When the Ge_Ga defect in IGZO (ZnInGaO4) (R3m) (ordered cell, defect charge +1, defect density 1e20 cm⁻³, scattering by free carriers not included) is calculated with HSE06 (partly with r²SCAN force constants) + T-matrix and Boltzmann transport (remark: the same calculation in r2SCAN missed its lab check on dopants that give free carriers; the real, disordered material conducts heat much less well), the mean phonon-defect scattering rate from the mass change alone (0.5 THz) is 9.2e-06 ns⁻¹, the mean phonon-defect scattering rate from the mass change alone (1 THz) is 0.00015 ns⁻¹, the mean phonon-defect scattering rate from the mass change alone (1.5 THz) is 0.00077 ns⁻¹, the mean phonon-defect scattering rate from the mass change alone (2 THz) is 0.0024 ns⁻¹, the mean phonon-defect scattering rate from the mass change alone (3 THz) is 0.0041 ns⁻¹ and the mean phonon-defect scattering rate from the mass change alone (4 THz) is 0.038 ns⁻¹.
When Ta at the coincidence interface of Mo(110) with Ti-terminated TiN(111) (substituting on the most compressed Mo site, one solute atom per 0.98 nm², matched at 14:13 surface cells, rotated by 0.8°, TiN strained by 0.2% and -2.7%) is calculated with DFT (r2SCAN) (remark: not checked against measurements; an idealized interface, with no sites tried inside the TiN), the segregation energy from a substitutional site in bulk Mo (negative if bound) is 0.08 eV.
We ran RPBE//r²SCAN+rVV10 on the etch step *MoOCl + *Cl → MoOCl2(g) (the Mo is an adatom, and takes Cl from the terrace) on Mo(110) with 5.4 Cl per nm² on its terrace (1.12 nm² cell) (remark: not checked against measurements; the open-shell product is less sure) and found that its overall barrier (largest rise from any state to a later one, desorption included) is 2.63 eV.
When a free-standing 2.95 nm thick (110) film of RhAl (Pm-3m) (14 atomic layers, 300 K, current along [1-10]) is calculated with PBEsol on rescaled r²SCAN geometries (remark: not checked against measurements), the ballistic conductance per width (Fermi level shifted by -0.2 eV) is 13.3 G₀/nm, the ballistic conductance per width (Fermi level shifted by -0.1 eV) is 13.1 G₀/nm, the ballistic conductance per width (Fermi level shifted by +0.1 eV) is 15.1 G₀/nm and the ballistic conductance per width (Fermi level shifted by +0.2 eV) is 17.8 G₀/nm.
We ran rev-vdW-DF2 on the vaporization of solid CdI2 according to 2 CdI2(s) → Cd2I4(g) (layered structure, space group P-3m1, 1 formula unit per primitive cell) (remark: this method missed its lab check on differences between like compounds; probably too high, as the crystal has no thermal expansion or disorder) and found that its sublimation entropy at 298 K and 1 bar is 224 J/(mol K).
When the H_i-P_S associate in 2H-moly disulfide (2H polytype, at the measured lattice, charge 0, C3v symmetry, atom: the defect's P, with 1 H and 3 Mo as neighbours) is calculated with DFT (r2SCAN), the single-atom (Einstein) wavenumber (stiffest axis, with all other atoms held) is 580 cm-1, the single-atom (Einstein) wavenumber (middle axis, with all other atoms held) is 366 cm-1 and the single-atom (Einstein) wavenumber (softest axis, with all other atoms held) is 364 cm-1.
We ran rev-vdW-DF2 on an antiparallel bilayer of HfSe2 in AbC AcB stacking (sites lettered from the bottom, anions in capitals, doped by two symmetric gates, carriers at 300 K, atoms held fixed, steps are vacuum above minus below, each extrapolated to the plane midway between the outermost atoms) (remark: the same calculation in r2SCAN+rVV10 missed its lab check) and found that its electrostatic potential step with 3×10¹³ electrons per cm² is 21.4 mV.
When atomic F adsorbed on bare monoclinic HfO2(001) (coverage 0.95 per nm²) is calculated with r²SCAN+rVV10 (remark: the surface is metastable, as it has a lower form; a bond of the surface opens), the net Bader charge on the adsorbate is -0.77 e, the vacuum level shift on adsorption is 0.28 eV and the magnitude of the adsorbate's Hirshfeld spin moment is 0.00 μB.
When H_i defect in amorphous In-Zn oxide, cation ratio In:Zn = 1:5 (charge +1 (hydroxyl), O–Zn bond lengths 2.04 and 2.05 Å, O–In 2.14 Å, H to next O 2.02 Å) is calculated with DFT (r2SCAN) (remark: a learned potential made the glass; this method's wavenumbers just missed their lab check), the harmonic O-H stretch wavenumber is 3482 cm-1, the O-H bond length is 0.979 Å and the Bader charge of H is 0.62 e.
When the gas-phase dissociative ionization e⁻ + CoCl2(SMe2) → CoCl(SMe2)⁺ + Cl + 2 e⁻ is calculated with B2GP-PLYP-D3(BJ)//ωB97X-D3(BJ) (remark: not checked against measurements), the thermochemical threshold energy at 0 K is 10.83 eV.
We ran ωB97M-V without VV10//ωB97X-D3(BJ) on gaseous MoOCl(OH) (name: chloro(hydroxo)oxomolybdenum) and found that its dipole moment is 3.01 D.
When aqueous [SnF2(H2O)] (distorted trigonal pyramidal, singlet) is calculated with ωB97M-V/SMD//B3LYP-D4 with no outer waters, the Wiberg bond order from Sn to F is 0.50 and the Wiberg bond order from Sn to water is 0.30.
When a free pair of neutral zirconium and rhodium atoms (lowest-energy state found, with respect to the isolated atoms) is calculated with scalar-relativistic PBE0 (remark: not checked against measurements), the interaction energy (0.7 Å apart) is 878.4 eV, the interaction energy (0.8 Å apart) is 522.3 eV, the interaction energy (0.9 Å apart) is 306.5 eV, the interaction energy (1 Å apart) is 180.8 eV, the interaction energy (1.1 Å apart) is 107.3 eV and the interaction energy (1.2 Å apart) is 63.27 eV.
When an O atom (bonded to 1 Ga and 2 Zn; 3.87 Å from the defect) at interstitial H (charge +1; as a hydroxyl; nearest metals Zn at 2.6 Å, In at 2.6 Å, In at 2.8 Å, Zn at 2.8 Å and Ga at 3.0 Å) in amorphous In-Ga-Zn oxide (In:Ga:Zn = 1:1:2) is calculated with HSE06 on r²SCAN geometries (remark: such values missed their lab check; a learned potential made the glass), the quadrupole coupling C_Q of ¹⁷O is 5.31 MHz.
We ran RPBE//rev-vdW-DF2 on H2(ads) on Ir(111) with an initial EtCp coverage of 1.2 per nm² (supercell area of 1.61 nm²) (remark: the same calculation in rev-vdW-DF2 missed its lab check on clean surfaces) and found that its adsorption energy (negative if bound) is 0.01 eV.
When Cu3Sn (P63/mmc) is calculated with r²SCAN+SOC + Boltzmann transport (remark: the same calculation in r2SCAN missed its lab check), the phonon-limited resistivity at 295 K (along a) is 7.76 μΩ cm, the phonon-limited resistivity at 295 K (along c) is 6.48 μΩ cm and the phonon-limited resistivity at 295 K (averaged over directions) is 7.28 μΩ cm.
When a cluster of 2 Ni atoms on the bare MgO(100) surface (most stable structure located, not reacted with the substrate) is calculated with rev-vdW-DF2 (remark: the same calculation in r2SCAN+rVV10 missed its lab check), the binding energy per atom against isolated adatoms (positive if bound) is 0.57 eV, the energy to detach one atom as an isolated adatom is 1.14 eV and the energy per atom relative to the bulk metal is 2.50 eV.
We ran LAK on r²SCAN geometries on a Zn atom (neighbours O at 1.95, 1.95, 2.13 and 2.28 Å; nearest metal Zn at 2.93 Å; 2.0 Å from the defect) at an O vacancy (charge +1; the missing O was bonded to 1 In, 1 Ga and 1 Zn; nearest metals In at 1.9 Å, Zn at 2.0 Å, Ga at 2.7 Å, Zn at 3.4 Å and Ga at 3.5 Å) in amorphous 1:2:1 indium-gallium-zinc oxide (remark: not checked against measurements; a learned potential made the glass; it may ionize in a larger cell; the isotropic part lacks core polarization; this form is never the stable one in HSE06) and found that its isotropic ⁶⁷Zn hyperfine coupling is 141 MHz, its principal ⁶⁷Zn hyperfine value (smallest in size) is 136 MHz, its principal ⁶⁷Zn hyperfine value (middle in size) is 137 MHz and its principal ⁶⁷Zn hyperfine value (largest in size) is 152 MHz.
We ran r²SCAN+rVV10 on a free-standing (001) film of 6 cation layers cut from brookite (Pbca) TiO2 (indexed on a 9.2 × 5.4 × 5.1 Å cell, with 2 NH3 taken up on each face per 50 Å² cell) (remark: not checked against measurements) and found that its surface energy (mean of both faces, relative to the crystal and free NH3 at 0 K) is 0.59 J/m².
We ran RPBE//r²SCAN+rVV10 on the reaction Y* + BCl3(g) → [1 B in Y's place]* + YCl3(g) at a top Y atom (originally bonded to 5 O) on bare bixbyite Y2O3(111) (1.94 nm² cell) (remark: not checked against measurements) and found that its reaction energy of the conversion is 0.38 eV.
We ran DFT-PBEsol on Fe diffusing interstitially in wurtzite gallium mononitride (P63mc) (path: the lowest for long-range travel within one plane, charge +2) (remark: the supercell may bias an open shell's anisotropy; not checked against measurements) and found that its lowest principal value of the saddle's elastic dipole less the ground state's orientation average (positive if it expands the crystal) is 0.9 eV, its middle principal value of the saddle's elastic dipole less the ground state's orientation average (positive if it expands the crystal) is 3.7 eV and its highest principal value of the saddle's elastic dipole less the ground state's orientation average (positive if it expands the crystal) is 3.8 eV.
When SrRh2P2 (I4/mmm) (relaxed using the r2SCAN functional) is calculated with DFT (r2SCAN), the product ρλ of resistivity and mean free path (constant mean free path, along a) is 12.5 ×10⁻¹⁶ Ω m², the product ρλ of resistivity and mean free path (constant mean free path, along c) is 17.7 ×10⁻¹⁶ Ω m² and the product ρλ of resistivity and mean free path (constant mean free path, from the conductivity's mean over directions) is 13.9 ×10⁻¹⁶ Ω m².
When a pseudomorphic W overlayer on Pd(111) (θ = 1 ML) is calculated with r²SCAN+rVV10 (remark: the slab's magnetism may be an artefact), the work function is 5.75 eV, the shortest distance from the first layer to substrate Pd is 2.68 Å, the Bader charge per atom of the first layer is 0.30 e, the magnitude of the top layer's Hirshfeld spin moment per atom is 0.01 μB and the top layer's d-band centre relative to the Fermi level is -0.01 eV.
We ran optB88-vdW//rev-vdW-DF2 on the elementary step (CH3)3CNH2* → (CH3)3CNH* + H* at the N/Ti-terminated (100) surface of TiN (remark: not checked against measurements) and found that its reaction energy (each species adsorbed separately) is 0.60 eV.